First-principles data

Q: What does rVV10 give for rhombohedral TiZr3S8 (#166)?
A: The formation energy is -1.61 eV per atom.

Task: estimate the GGA-PBEsol result for rhombohedral AgGeP (#160).
Answer: lowest optical phonon at the zone centre (negative if imaginary) 65.67 cm⁻¹

Task: estimate the vdW-DF2 result for VNO2F6 (Cmmm) (at 3 GPa) (remark: without LO-TO splitting).
Answer: highest zone-center phonon 2195 cm⁻¹

Q: What does r²SCAN+D3(BJ)-ATM give for trigonal Cs6OTe2 (#164) (remark: without LO-TO splitting)?
A: The highest zone-center phonon is 224 cm⁻¹.

Task: estimate the r²SCAN result for LaZn5P (P4/mmm) (on the lattice of LaPd5P).
Answer: density of states within about 0.2 eV of the Fermi level 0.516 states/eV per atom

Q: What does HSE06 give for orthorhombic VTiC (#31)?
A: The calculated band gap is 0.00 eV.

Task: estimate the r²SCAN result for monoclinic NiIr2La2 (#12).
Answer: density of states within about 0.4 eV of the Fermi level 0.593 states/eV per atom

Task: estimate the B3LYP result for tetragonal Al2InNP2 (#119) (+0.75% shear deformation between [100] and [001]).
Answer: calculated smallest direct gap 1.550 eV

In experiments on unstrained GeO2 (hexagonal, quartz type, P3121), the band gap is 6.6 eV.
Q: What does GGA-PBEsol give for alpha-quartz germanium dioxide (uniaxial [1-100] strain of +1.6%)?
A: The calculated smallest direct gap is 3.384 eV.

Q: What does BEEF-vdW give for Fe3Ga2Al (P4/mmm)?
A: The calculated band gap is 0.00 eV.

Task: estimate the GGA-PBEsol result for Al2TeS (R3m).
Answer: calculated band gap 0.00 eV

In experiments on unstrained Nb3Si (A15, Pm-3n), the band gap is 0 eV (a metal, no gap).
Q: What does HSE06 give for A15 Nb3Si (Pm-3n) (-0.5% uniaxial strain along [110])?
A: The calculated band gap is 0.00 eV.